Computed values

Task: estimate the DFT (r2SCAN) result for Pd on C's site in Ti2CN (space group I41/amd) (an ordered alloy).
Answer: partial charge on palladium from Bader analysis -1.00 e, local magnetic moment on Pd 0 Bohr magnetons, Ω_rel 13.2 Å³, minimum Pd-Ti distance 2.36 Å, minimum Pd-C distance 3.03 Å and minimum Pd-N distance 3.04 Å

Task: estimate the DFT (r2SCAN) result for an Pd atom inserted into amorphous InGaZnO4 (charge state +2, averaged over the lowest-energy site in each cell) (remark: a learned potential made the glass).
Answer: Bader partial charge of palladium 0.85 e and total magnetization 0.0 Bohr magnetons